When the reaction O-WF5* + H2S → O-WF4(SH)* + HF (co-reactant's ligand exchange; following O-H* + WF6 → O-WF5* + HF; the grafted W is bonded to one O of the surface) on α-cristobalite SiO2(101) surface with 4.9 single silanol groups/nm² (cell area 1.63 nm²) is calculated with RPBE//r2SCAN+rVV10 (remark: r2SCAN+rVV10 missed its lab check on barriers; a higher saddle may lie on the way), the activation energy from the adsorbed state is 1.37 eV, the E_TS relative to the separated reactants is 1.39 eV, the reverse activation energy relative to the adsorbed products is 0.64 eV and the effective activation barrier E_eff (maximum height of any state above any preceding state, desorption included) is 1.39 eV.
We ran rev-vdW-DF2 on the Al(CH3CH(CH2)CH3)3F adsorbate on the (110) face of RuAl terminated by aluminum and ruthenium (remark: this method missed its lab check) and found that its formation energy ΔE_f with respect to solid aluminum and gaseous CH4, HF and H2 is 4.51 eV.
We ran rev-vdW-DF2 on *CH2NCHCH → *CHCHN + *CH2 on the Al-terminated (10-11) facet of Ni2Al3 and found that its breaking N-C bond distance at the TS is 2.11 Å, its modulus of the imaginary harmonic frequency of the transition structure on a rigid slab is 404 cm⁻¹, its q_Bader(ads) at the TS is -2.88 e and its ZPE correction to E_a,fwd is -0.13 eV.
When the reaction Ge-S + NH3 → Ge-NH2 + H-S of one molecule with one Ge-S bond in amorphous GeS2 (at one 2.15 Å bond picked for a low transition state, with the attacked Ge bonded to 3 S, and the leaving S to 2 Ge at an angle of 105° to the bond) is calculated with PBE0-D3(BJ) on r2SCAN+rVV10 geometries (remark: barely checked against measurements; a learned potential made the glass; probably about 0.2 eV too low, to judge by coupled cluster on molecules; the highest of 2 saddles), the energy of the transition state with respect to the separated reactants (free molecule and glass) is -0.27 eV and the transition-state energy above the molecule's lowest state beside the bond is 1.77 eV.
We ran HSE on the polar-face SiO2/4H-SiC interface with a C adatom dangling bond over a second-layer C, backed by three Si (0.5 Å into the amorphous SiO2 from interface 1, the Si face, (0001), of 4H-SiC against SiO2, total charge +1, reaction: among the atoms of C-H + H in a bond of the channel, a step that breaks C-H, Si-C and Si-H and forms C-Si and C-H) (remark: one path at one site in one model; this method missed its lab check) and found that its initial-state energy vs. neutral dangling bond plus gaseous H2 plus a hole at E_V of 4H-SiC is -2.05 eV and its ΔE (final state − neutral dangling bond − gas-phase H2 − hole at 4H-SiC valence-band maximum) is -4.55 eV.
When an O atom (bonded to 1 Ga and 3 Zn at 1.89 to 2.01 Å) in amorphous gallium-zinc oxide (1:5 Ga:Zn) (defect-free, melt-quenched sample 5) is calculated with r2SCAN with semicore states (remark: such values missed their lab check; a learned potential made the glass), the C_Q (e²qQ/h) of ¹⁷O is 2.79 MHz.
We ran r²SCAN on Fe migration by the interstitial mechanism in Ti2AlC in P63/mmc and found that its Fe magnetic moment at the saddle point is 2.51 Bohr magnetons, its relaxation volume at the saddle point is 9.0 Å³, its minimum Fe-Al distance at the transition state is 2.27 Å and its minimum Fe-Ti distance at the transition state is 2.51 Å.
When interstitial O in amorphous InGaZnO4 of low density (4.75 g/cm³) is calculated with HSE06 (relaxed in HSE06) (remark: a learned potential made the glass; not checked against measurements; it may sooner change its charge at most sites; a lower hop is often missed), the standard deviation over sites of the lowest single-hop barrier (charge 0, the O-O bond passes to another pair of O) is 0.16 eV.